DFT results

| crystal | symmetry | system | theory | remark | result |
|---|---|---|---|---|---|
| HfCl4(ads) on clean Pt(111) | - | non-dissociative adsorption, θ = 0.94 nm⁻² | vdW-DF2 | the same calculation in r2SCAN+rVV10 missed its lab check | adsorption energy, negative when adsorption is favourable -0.84 eV |
| 4H-carborundum | P63mc, #186 | interstitial Hf (Hf_i) diffusion, path: the lowest for long-range travel within one plane, charge +4 | DFT-PBEsol | a rival form or path lies close; not checked against measurements | volume of migration, defined as +∂Em/∂p 1.3 Å3; strain derivative of the migration barrier for biaxial strain in the (001) plane (tensile positive) 338 meV/%; (∂Em/∂ε)_min over orientations, uniaxial stress along [100], tension positive 97 meV/%; maximum strain derivative of the migration barrier over orientations, uniaxial stress along [100] (tensile strain positive) 186 meV/% |
| O2 on O-precovered Ru(0001) (11.8 O/nm²) | - | 1.02 nm² surface supercell | optB88-vdW//rev-vdW-DF2 | the same calculation in rev-vdW-DF2 missed its lab check on clean surfaces | surface binding energy of the adsorbate, Eb (negative if bound) -1.07 eV |
| In-Ga-Zn oxide (amorphous, 2:1:1 metal atomic ratio) | - | O atom (neighbours Ga at 1.84 Å (which has 3 O), Ga at 1.89 Å (4 O), In at 2.18 Å (6 O); 3.28 Å from the defect) at an O vacancy (charge +1; the missing O was bonded to 1 Ga and 2 Zn; nearest metals Ga at 1.8 Å, Zn at 2.0 Å, Zn at 2.8 Å, Zn at 3.0 Å and Zn at 3.3 Å) | HSE06 on r²SCAN geometries | not checked against measurements; a learned potential made the glass; this form is never the stable one in HSE06 | one-third of the trace of the ¹⁷O hyperfine tensor -44.1 MHz; ¹⁷O hyperfine principal value (smallest in magnitude) -32.4 MHz; intermediate-magnitude principal value of the ¹⁷O hyperfine tensor -33.2 MHz; largest-magnitude principal value of the ¹⁷O hyperfine tensor -66.7 MHz |